Relaxed structures from a DFT study of atomic H adsorbed on Si-terminated NiSi2(111) precovered with 15.6 Ni per nm²

They can include metastable forms and reference structures, such as a clean host or a free molecule. Learned potentials proposed many of the starting structures, and made any amorphous part.

A slab (HNi54Si72), relaxed in rev-vdW-DF2 with the first 54 atoms held:
127
Lattice="11.5344 0 0 -5.7672 9.9891 0 0 0 27.5" pbc="T T F"
Si 0 2.22 6
Si 3.845 2.22 6
Si 7.69 2.22 6
Si -1.922 5.55 6
Si 1.922 5.55 6
Si 5.767 5.55 6
Si -3.845 8.879 6
Si 0 8.879 6
Si 3.845 8.879 6
Ni 1.922 1.11 6.785
Ni 5.767 1.11 6.785
Ni 9.612 1.11 6.785
Ni 0 4.44 6.785
Ni 3.845 4.44 6.785
Ni 7.69 4.44 6.785
Ni -1.922 7.769 6.785
Ni 1.922 7.769 6.785
Ni 5.767 7.769 6.785
Si 0 0 7.57
Si 3.845 0 7.57
Si 7.69 0 7.57
Si -1.922 3.33 7.57
Si 1.922 3.33 7.57
Si 5.767 3.33 7.57
Si -3.845 6.659 7.57
Si 0 6.659 7.57
Si 3.845 6.659 7.57
Si 1.922 1.11 9.139
Si 5.767 1.11 9.139
Si 9.612 1.11 9.139
Si 0 4.44 9.139
Si 3.845 4.44 9.139
Si 7.69 4.44 9.139
Si -1.922 7.769 9.139
Si 1.922 7.769 9.139
Si 5.767 7.769 9.139
Ni 0 0 9.924
Ni 3.845 0 9.924
Ni 7.69 0 9.924
Ni -1.922 3.33 9.924
Ni 1.922 3.33 9.924
Ni 5.767 3.33 9.924
Ni -3.845 6.659 9.924
Ni 0 6.659 9.924
Ni 3.845 6.659 9.924
Si 0 2.22 10.709
Si 3.845 2.22 10.709
Si 7.69 2.22 10.709
Si -1.922 5.55 10.709
Si 1.922 5.55 10.709
Si 5.767 5.55 10.709
Si -3.845 8.879 10.709
Si 0 8.879 10.709
Si 3.845 8.879 10.709
Si -1.911 3.322 12.288
Si 1.934 3.323 12.289
Si 5.779 3.321 12.285
Si -3.831 6.65 12.29
Si 0.011 6.651 12.282
Si 3.853 6.651 12.289
Si -5.756 9.983 12.286
Si -1.908 9.979 12.291
Si 1.931 9.979 12.291
Ni 0.011 2.21 13.039
Ni 3.862 2.214 13.039
Ni 7.693 2.213 13.039
Ni -1.904 5.543 13.039
Ni 1.925 5.544 13.039
Ni 5.777 5.536 13.037
Ni -3.838 8.875 13.037
Ni 0.011 8.861 13.044
Ni 3.86 8.876 13.038
Si 1.937 1.111 13.924
Si 5.776 1.085 13.93
Si 9.617 1.111 13.924
Si 0.01 4.425 13.947
Si 3.844 4.439 13.927
Si 7.71 4.438 13.924
Si -1.919 7.763 13.93
Si 1.939 7.764 13.93
Si 5.778 7.755 13.92
Si 0.011 2.2 15.396
Si 3.875 2.217 15.389
Si 7.68 2.216 15.388
Si 5.78 5.521 15.387
Si -1.885 5.554 15.394
Si 1.908 5.557 15.393
Si 0.013 8.83 15.41
Si -3.857 8.891 15.387
Si 3.883 8.888 15.387
Ni 1.955 1.124 16.165
Ni 5.782 1.053 16.17
Ni 9.607 1.122 16.165
Ni 0.017 4.402 16.203
Ni 3.836 4.441 16.167
Ni 7.73 4.439 16.164
Ni 5.786 7.733 16.162
Ni -1.949 7.776 16.172
Ni 1.983 7.775 16.172
Ni 0.009 2.214 17.625
Ni 3.885 2.229 17.606
Ni 7.67 2.228 17.606
Ni 5.777 5.523 17.607
Ni -1.878 5.568 17.615
Ni 1.9 5.566 17.613
Ni 0.01 8.813 17.644
Ni -3.861 8.898 17.606
Ni 3.882 8.9 17.606
Si 1.942 3.323 18.085
Si 9.612 3.323 18.081
Si -3.84 6.664 18.104
Si 3.861 6.662 18.102
Si -1.909 9.987 18.108
Si 1.929 9.987 18.104
Si 0.012 0.012 18.276
Si 5.779 3.325 18.286
Si 0.012 6.619 18.482
Ni 1.953 1.121 18.731
Ni 5.777 1.085 18.73
Ni 9.6 1.12 18.733
Ni 3.837 4.451 18.721
Ni 7.717 4.452 18.716
Ni -1.942 7.777 18.727
Ni 1.964 7.778 18.726
Ni 5.775 7.759 18.726
Ni 0.008 4.406 18.794
H 0.032 5.532 19.887

A slab (HNi54Si72), relaxed in rev-vdW-DF2 with the first 54 atoms held:
127
Lattice="11.5344 0 0 -5.7672 9.9891 0 0 0 27.5" pbc="T T F"
Si 0 2.22 6
Si 3.845 2.22 6
Si 7.69 2.22 6
Si -1.922 5.55 6
Si 1.922 5.55 6
Si 5.767 5.55 6
Si -3.845 8.879 6
Si 0 8.879 6
Si 3.845 8.879 6
Ni 1.922 1.11 6.785
Ni 5.767 1.11 6.785
Ni 9.612 1.11 6.785
Ni 0 4.44 6.785
Ni 3.845 4.44 6.785
Ni 7.69 4.44 6.785
Ni -1.922 7.769 6.785
Ni 1.922 7.769 6.785
Ni 5.767 7.769 6.785
Si 0 0 7.57
Si 3.845 0 7.57
Si 7.69 0 7.57
Si -1.922 3.33 7.57
Si 1.922 3.33 7.57
Si 5.767 3.33 7.57
Si -3.845 6.659 7.57
Si 0 6.659 7.57
Si 3.845 6.659 7.57
Si 1.922 1.11 9.139
Si 5.767 1.11 9.139
Si 9.612 1.11 9.139
Si 0 4.44 9.139
Si 3.845 4.44 9.139
Si 7.69 4.44 9.139
Si -1.922 7.769 9.139
Si 1.922 7.769 9.139
Si 5.767 7.769 9.139
Ni 0 0 9.924
Ni 3.845 0 9.924
Ni 7.69 0 9.924
Ni -1.922 3.33 9.924
Ni 1.922 3.33 9.924
Ni 5.767 3.33 9.924
Ni -3.845 6.659 9.924
Ni 0 6.659 9.924
Ni 3.845 6.659 9.924
Si 0 2.22 10.709
Si 3.845 2.22 10.709
Si 7.69 2.22 10.709
Si -1.922 5.55 10.709
Si 1.922 5.55 10.709
Si 5.767 5.55 10.709
Si -3.845 8.879 10.709
Si 0 8.879 10.709
Si 3.845 8.879 10.709
Si -1.91 3.324 12.288
Si 1.932 3.324 12.289
Si 5.777 3.324 12.289
Si -3.832 6.653 12.285
Si 0.011 6.655 12.293
Si 3.854 6.656 12.29
Si -5.754 9.981 12.289
Si -1.91 9.981 12.287
Si 1.934 9.984 12.285
Ni 0.012 2.213 13.04
Ni 3.852 2.213 13.037
Ni 7.702 2.212 13.033
Ni -1.914 5.543 13.041
Ni 1.933 5.542 13.042
Ni 5.779 5.548 13.035
Ni -3.829 8.867 13.036
Ni 0.015 8.88 13.042
Ni 3.853 8.878 13.04
Si 1.93 1.092 13.922
Si 5.777 1.111 13.929
Si 9.623 1.108 13.93
Si 0.006 4.436 13.931
Si 3.858 4.435 13.921
Si 7.697 4.429 13.923
Si -1.904 7.764 13.93
Si 1.932 7.761 13.932
Si 5.777 7.772 13.923
Si 0.023 2.217 15.39
Si 3.829 2.209 15.383
Si 7.704 2.211 15.387
Si -1.926 5.549 15.397
Si 1.935 5.531 15.4
Si 5.786 5.569 15.381
Si -3.821 8.852 15.396
Si 0.022 8.89 15.399
Si 3.844 8.882 15.394
Ni 1.93 1.07 16.163
Ni 5.778 1.138 16.172
Ni 9.629 1.121 16.173
Ni -0.006 4.434 16.172
Ni 3.885 4.428 16.159
Ni 7.692 4.411 16.162
Ni -1.881 7.762 16.172
Ni 1.935 7.754 16.174
Ni 5.776 7.784 16.164
Ni 0.048 2.209 17.608
Ni 3.817 2.191 17.603
Ni 7.716 2.179 17.644
Ni -1.938 5.545 17.622
Ni 1.94 5.523 17.62
Ni 5.795 5.58 17.6
Ni -3.819 8.843 17.621
Ni 0.017 8.884 17.622
Ni 3.857 8.86 17.614
Si 5.729 3.344 17.877
Si -1.87 3.325 18.061
Si 0.011 6.647 18.142
Si -5.74 9.967 18.128
Si 3.856 6.646 18.184
Si 1.944 9.948 18.187
Si -1.907 9.974 18.195
Si 1.939 3.32 18.261
Si -3.829 6.636 18.268
Ni 1.933 1.082 18.746
Ni 5.777 1.135 18.726
Ni 9.656 1.093 18.717
Ni 0.006 4.436 18.739
Ni 3.882 4.423 18.718
Ni 7.673 4.356 18.715
Ni 1.929 7.744 18.741
Ni -1.897 7.758 18.747
Ni 5.777 7.764 18.744
H 7.223 2.806 19.157

A slab (HNi54Si72), relaxed in rev-vdW-DF2 with the first 54 atoms held:
127
Lattice="11.5344 0 0 -5.7672 9.9891 0 0 0 27.5" pbc="T T F"
Si 0 2.22 6
Si 3.845 2.22 6
Si 7.69 2.22 6
Si -1.922 5.55 6
Si 1.922 5.55 6
Si 5.767 5.55 6
Si -3.845 8.879 6
Si 0 8.879 6
Si 3.845 8.879 6
Ni 1.922 1.11 6.785
Ni 5.767 1.11 6.785
Ni 9.612 1.11 6.785
Ni 0 4.44 6.785
Ni 3.845 4.44 6.785
Ni 7.69 4.44 6.785
Ni -1.922 7.769 6.785
Ni 1.922 7.769 6.785
Ni 5.767 7.769 6.785
Si 0 0 7.57
Si 3.845 0 7.57
Si 7.69 0 7.57
Si -1.922 3.33 7.57
Si 1.922 3.33 7.57
Si 5.767 3.33 7.57
Si -3.845 6.659 7.57
Si 0 6.659 7.57
Si 3.845 6.659 7.57
Si 1.922 1.11 9.139
Si 5.767 1.11 9.139
Si 9.612 1.11 9.139
Si 0 4.44 9.139
Si 3.845 4.44 9.139
Si 7.69 4.44 9.139
Si -1.922 7.769 9.139
Si 1.922 7.769 9.139
Si 5.767 7.769 9.139
Ni 0 0 9.924
Ni 3.845 0 9.924
Ni 7.69 0 9.924
Ni -1.922 3.33 9.924
Ni 1.922 3.33 9.924
Ni 5.767 3.33 9.924
Ni -3.845 6.659 9.924
Ni 0 6.659 9.924
Ni 3.845 6.659 9.924
Si 0 2.22 10.709
Si 3.845 2.22 10.709
Si 7.69 2.22 10.709
Si -1.922 5.55 10.709
Si 1.922 5.55 10.709
Si 5.767 5.55 10.709
Si -3.845 8.879 10.709
Si 0 8.879 10.709
Si 3.845 8.879 10.709
Si -1.911 3.323 12.285
Si 1.934 3.323 12.288
Si 5.775 3.321 12.289
Si -3.834 6.657 12.289
Si 0.011 6.657 12.291
Si 3.855 6.653 12.285
Si -5.756 9.983 12.289
Si -1.912 9.983 12.281
Si 1.93 9.981 12.291
Ni 0.006 2.216 13.038
Ni 3.852 2.205 13.039
Ni 7.705 2.216 13.038
Ni -1.911 5.538 13.038
Ni 1.938 5.549 13.039
Ni 5.773 5.546 13.038
Ni -3.829 8.88 13.039
Ni 0.001 8.878 13.044
Ni 3.853 8.866 13.039
Si 1.923 1.109 13.948
Si 5.781 1.11 13.93
Si 9.626 1.096 13.924
Si 0.019 4.435 13.924
Si 3.854 4.421 13.925
Si 7.691 4.438 13.921
Si -1.916 7.757 13.93
Si 1.915 7.773 13.93
Si 5.787 7.771 13.925
Si -0.007 2.224 15.396
Si 3.852 2.182 15.394
Si 7.73 2.23 15.387
Si -1.911 5.509 15.387
Si 1.947 5.56 15.389
Si 5.754 5.557 15.388
Si -3.808 8.892 15.394
Si -0.033 8.898 15.412
Si 3.848 8.852 15.389
Ni 1.904 1.121 16.203
Ni 5.82 1.134 16.172
Ni 9.635 1.071 16.165
Ni 0.045 4.439 16.165
Ni 3.855 4.402 16.164
Ni 7.674 4.448 16.162
Ni -1.917 7.711 16.172
Ni 1.888 7.789 16.17
Ni 5.804 7.779 16.164
Ni 0.004 2.217 17.624
Ni 3.856 2.17 17.614
Ni 7.735 2.228 17.605
Ni -1.907 5.506 17.605
Ni 1.96 5.566 17.606
Ni 5.755 5.556 17.607
Ni 3.849 8.838 17.606
Ni -3.796 8.895 17.614
Ni -0.05 8.908 17.646
Si 1.933 3.332 18.073
Si 5.786 3.325 18.092
Si -3.832 6.645 18.092
Si 0.012 6.658 18.101
Si 1.929 9.979 18.101
Si 5.77 9.978 18.073
Si -1.898 3.315 18.283
Si 3.856 6.652 18.302
Si 3.821 0.014 18.509
Ni 5.802 1.128 18.727
Ni 9.621 1.076 18.731
Ni 0.033 4.448 18.731
Ni 3.857 4.408 18.716
Ni 7.691 4.438 18.728
Ni -1.921 7.73 18.727
Ni 1.912 7.775 18.732
Ni 5.8 7.775 18.716
Ni 1.902 1.121 18.796
H 2.863 0.566 19.902

A slab (HNi54Si72), relaxed in rev-vdW-DF2 with the first 54 atoms held:
127
Lattice="11.5344 0 0 -5.7672 9.9891 0 0 0 27.5" pbc="T T F"
Si 0 2.22 6
Si 3.845 2.22 6
Si 7.69 2.22 6
Si -1.922 5.55 6
Si 1.922 5.55 6
Si 5.767 5.55 6
Si -3.845 8.879 6
Si 0 8.879 6
Si 3.845 8.879 6
Ni 1.922 1.11 6.785
Ni 5.767 1.11 6.785
Ni 9.612 1.11 6.785
Ni 0 4.44 6.785
Ni 3.845 4.44 6.785
Ni 7.69 4.44 6.785
Ni -1.922 7.769 6.785
Ni 1.922 7.769 6.785
Ni 5.767 7.769 6.785
Si 0 0 7.57
Si 3.845 0 7.57
Si 7.69 0 7.57
Si -1.922 3.33 7.57
Si 1.922 3.33 7.57
Si 5.767 3.33 7.57
Si -3.845 6.659 7.57
Si 0 6.659 7.57
Si 3.845 6.659 7.57
Si 1.922 1.11 9.139
Si 5.767 1.11 9.139
Si 9.612 1.11 9.139
Si 0 4.44 9.139
Si 3.845 4.44 9.139
Si 7.69 4.44 9.139
Si -1.922 7.769 9.139
Si 1.922 7.769 9.139
Si 5.767 7.769 9.139
Ni 0 0 9.924
Ni 3.845 0 9.924
Ni 7.69 0 9.924
Ni -1.922 3.33 9.924
Ni 1.922 3.33 9.924
Ni 5.767 3.33 9.924
Ni -3.845 6.659 9.924
Ni 0 6.659 9.924
Ni 3.845 6.659 9.924
Si 0 2.22 10.709
Si 3.845 2.22 10.709
Si 7.69 2.22 10.709
Si -1.922 5.55 10.709
Si 1.922 5.55 10.709
Si 5.767 5.55 10.709
Si -3.845 8.879 10.709
Si 0 8.879 10.709
Si 3.845 8.879 10.709
Si -1.913 3.324 12.289
Si 1.933 3.322 12.285
Si 5.774 3.324 12.29
Si -3.835 6.654 12.289
Si 0.013 6.652 12.287
Si 3.854 6.652 12.293
Si -5.756 9.982 12.287
Si -1.909 9.981 12.289
Si 1.934 9.982 12.285
Ni 0.013 2.213 13.032
Ni 3.851 2.214 13.041
Ni 7.696 2.211 13.035
Ni -1.913 5.547 13.037
Ni 1.929 5.537 13.043
Ni 5.779 5.545 13.042
Ni -3.833 8.873 13.04
Ni 0.019 8.871 13.036
Ni 3.855 8.876 13.041
Si 1.93 1.102 13.929
Si 5.769 1.099 13.923
Si 9.624 1.109 13.923
Si 0.003 4.43 13.93
Si 3.856 4.436 13.933
Si 7.7 4.431 13.922
Si -1.904 7.772 13.922
Si 1.937 7.756 13.931
Si 5.773 7.766 13.931
Si 0.015 2.211 15.386
Si 3.843 2.22 15.394
Si 7.68 2.195 15.381
Si 1.922 5.526 15.4
Si 5.789 5.546 15.401
Si -1.92 5.57 15.383
Si -3.832 8.862 15.39
Si 0.036 8.87 15.395
Si 3.845 8.884 15.397
Ni 1.923 1.092 16.173
Ni 5.759 1.092 16.164
Ni 9.636 1.124 16.162
Ni -0.019 4.415 16.172
Ni 3.863 4.437 16.174
Ni 7.721 4.412 16.16
Ni 1.952 7.738 16.173
Ni -1.886 7.784 16.163
Ni 5.769 7.775 16.172
Ni 0.048 2.214 17.644
Ni 3.869 2.219 17.613
Ni 7.676 2.18 17.6
Ni 1.925 5.532 17.623
Ni 5.799 5.546 17.62
Ni -1.909 5.588 17.603
Ni -3.813 8.843 17.608
Ni 0.044 8.871 17.621
Ni 3.843 8.895 17.623
Si 9.58 3.354 17.877
Si 3.861 6.656 18.139
Si -5.737 9.946 18.068
Si -1.89 9.975 18.124
Si 1.969 3.33 18.184
Si 5.785 3.326 18.191
Si 0.022 6.651 18.203
Si -3.828 6.649 18.258
Si 1.95 9.986 18.263
Ni 1.96 1.079 18.717
Ni 5.777 1.102 18.744
Ni 9.674 1.167 18.715
Ni -0.018 4.415 18.726
Ni 3.869 4.446 18.741
Ni 7.723 4.415 18.72
Ni -1.894 7.773 18.746
Ni 1.946 7.753 18.746
Ni 5.773 7.764 18.739
H -0.741 2.336 19.154
